At the PBEsol level, Ag2CuAl6 (P-3m1) shows an atomic volume of 17.4 A^3/atom.

At the PBEsol level, In2GaBAs4 (Pmm2) shows a calculated VBM–CBM gap of 0.00 eV.

At the MACE-MPA-0 (machine-learned potential) level, ordered MnFe2Al1.5In1.5 (I4/mmm) (remark: doubtful: it relaxed to a cell whose proportions differ from the given one's by over 8%; without LO-TO splitting) shows a highest-frequency Γ mode without LO–TO splitting of 275 cm^-1.

At the MACE-MPA-0 (machine-learned potential) level, CdSnGeO4 (Pmc2_1) (remark: doubtful: it relaxed to a cell whose proportions differ from the given one's by over 8%) shows a softest optical mode frequency at q = 0 (negative if unstable) of 48.19 cm^-1.

At the LDA level, Pd2PtAl (P4/mmm) shows an atomic volume of 14.0 A^3/atom.

According to LDA, YFCl2 (P6_3/mmc) (at the lattice parameters of YFBr2) has a calculated VBM–CBM gap of 4.43 eV.

According to HSE06, ordered Sc0.625Ga0.375N (P4mm) has a calculated smallest direct gap of 1.443 eV.

At the r²SCAN level, TaFePtPd (I-4m2) ((001) plane strained biaxially by -1%) shows a softest optical mode frequency at q = 0 (negative if unstable) of 123.3 cm^-1.

At the r²SCAN level, BaSrLuBiO6 (F-43m) shows a me* of 0.32 m0.

At the PBEsol+D3(BJ) level, CaAu2GaAl (I-4m2) shows a density of states within about 0.2 eV of the Fermi energy of 0.460 states/eV per atom.

According to HSE06, MoTi3CN (Amm2) has an atomic volume of 12.3 A^3/atom.

At the HISS level, YNi2Cu4 (I4/mmm) shows an atomic volume of 13.6 A^3/atom.

According to HSE06, YZrCu2Ge2 (P-6m2) has a bulk modulus of 102 GPa.

According to PET-OMAD-S (machine-learned potential), Y4Te3 (R-3m) has a bulk modulus of 59 GPa.

According to HSE06, Ta8Ir (I4/mmm) (at the lattice parameters of V8Ir) has a density of states within about 0.2 eV of the Fermi energy of 0.437 states/eV per atom.

According to mBEEF, Cd3SnSe4 (I-42m) (-2% strain applied along the [100] axis) has a calculated VBM–CBM gap of 1.35 eV.

According to PBEsol, kotulskite (PdTe) ((10-10) plane strained biaxially by -2.4%) has a density of states within about 0.2 eV of the Fermi energy of 0.502 states/eV per atom, an average electron speed at the Fermi level of 5.846 10⁵ m/s, a polarization-averaged intraband plasma energy of 5.904 eV, an orientationally averaged ρλ figure of merit of 11.00 10⁻¹⁶ Ω m², a ΔE vs. the undeformed cell of 9.722 meV atom⁻¹ and a mean biaxial stress (tension positive) of -3.181 GPa.

At the r2SCAN+D3(BJ) level, ordered HgTeSe0.5S1.5 (Cm) (remark: doubtful) shows a me* of 0.38 m0.

At the r²SCAN level, Ni2PdSn (P4/mmm) (remark: doubtful: the average over energy may be far from the value at the Fermi level itself, and can even change the other way) shows a density of states within about 0.4 eV of the Fermi energy of 0.719 states/eV per atom.

At the PBEsol level, ordered SnS0.5Se0.5Te (C2) shows a transverse acoustic velocity vT in polycrystalline form of 1.296 km s⁻¹ and a Debye characteristic temperature from elastic data of 136.6 K.

At the PBEsol+SOC level, SbScO3 (R3m) shows a calculated VBM–CBM gap of 3.27 eV.

At the r²SCAN level, Na4GaICl4 (C2/m) (remark: doubtful) shows a me* of 0.73 m0.

At the HSE03 level, Co8Sn (I4/mmm) shows a net spin moment of 1.58 Bohr magnetons per atom.

According to PBEsol, Pt3B (P6322) has a bulk modulus of 260 GPa.

According to HISS, CaAgCuSi2 (I-4m2) (3 GPa) has a softest optical mode frequency at q = 0 (negative if unstable) of 116.3 cm^-1.

At the PBEsol level, YGaCO (P63mc) shows an enthalpy of formation of -1.39 eV atom⁻¹.

According to WC, Lu2Ru3Pt (R-3m) (remark: doubtful: it includes the strain energy of another functional's geometry) has an enthalpy of formation of -0.53 eV atom⁻¹.

At the HISS level, CsK2TlCl4 (P2/m) shows a calculated VBM–CBM gap of 5.48 eV.

According to vdW-DF3-opt1, SrGeN2O8 (C2/m) has an atomic volume of 10.7 A^3/atom.

At the PBEsol level, CaF2-type NiSi2 ((110) plane strained biaxially by -0.75%) shows a softest optical mode frequency at q = 0 (negative if unstable) of 308.6 cm^-1, a λe-ph of 0.267 and an electron MFP at 300 K of 13.60 nm.

According to HSE06, NiGe2 (I4/mcm) has a density of states within about 0.2 eV of the Fermi energy of 0.335 states/eV per atom.

At the r2SCAN-L level, LaTaAsO (P4/nmm) (at the lattice parameters of LaTaPO) shows a density of states within about 0.2 eV of the Fermi energy of 0.445 states/eV per atom.